Calculated properties

| compound | space group | case | method | remark | result |
|---|---|---|---|---|---|
| Li2BaNb2O7 | I4/mmm | neutral Nb interstitial, 24-atom cell | PBEsol | doubtful | net spin moment of the cell 0.123 μB; largest spin moment on one atom 0.041 μB |
| KSrBr3 | R-3 | Se_Br center, 4.17% Se doping | PBEsol+SOC | - | net spin moment of the cell 0.960 μB; largest spin moment on one atom 0.464 μB; largest orbital moment on one atom, in size 0.087 μB |
| MnFe3 | P63/mmc | Cr_Fe center, 1-in-18 replacement | r²SCAN | doubtful | net spin moment of the cell 66.86 μB; largest spin moment on one atom 3.756 μB |
| Rb3BiF6 | R3 | neutral Rb vacancy (site 1 of 3), 30-atom cell | GAM | - | net spin moment of the cell 1 μB; largest spin moment on one atom 0.253 μB |
| zinc-blende MgS | - | neutral v_Mg center, calculated in a cell of 54 atoms | PBEsol | - | net spin moment of the cell 2 μB; largest spin moment on one atom 0.262 μB |
| clinopyroxene NaInGe2O6 | - | neutral Na_In center, calculated in a cell of 40 atoms | TASK | - | net spin moment of the cell 2 μB; largest spin moment on one atom 0.735 μB |
| ordered Sc0.125In0.75Ga0.125N | C2/m | neutral N_i center, calculated in a cell of 32 atoms | LDA | doubtful: the moment doesn't fit the electron count, so bands are partly filled on this k-mesh | net spin moment of the cell 0.875 μB; largest spin moment on one atom 0.308 μB |
| cubic CsCdCl3 | - | neutral v_Cs center, calculated in a cell of 35 atoms | r2SCAN+rVV10 | doubtful | net spin moment of the cell 0.327 μB; largest spin moment on one atom 0.014 μB |
| Y3Sc2In3N8 | C2/m | neutral v_Y center (site 1 of 2), calculated in a cell of 32 atoms | r²SCAN | doubtful: the moment doesn't fit the electron count, so bands are partly filled on this k-mesh | net spin moment of the cell 2.876 μB; largest spin moment on one atom 0.496 μB |
| LiZn2AlO4 | I-42m | Pb substituting for Al, 1 in 5 | r²SCAN | - | net spin moment of the cell 1 μB; largest spin moment on one atom 0.168 μB |
| ZnSeO3 | Pnma | Ag_Zn center, 1-in-8 replacement | r2SCAN+D3(BJ) | - | net spin moment of the cell 1 μB; largest spin moment on one atom 0.445 μB |
| YNpSb2 | P4/mmm | Nb_Np center, 1-in-8 replacement | r²SCAN | doubtful | net spin moment of the cell 29.69 μB |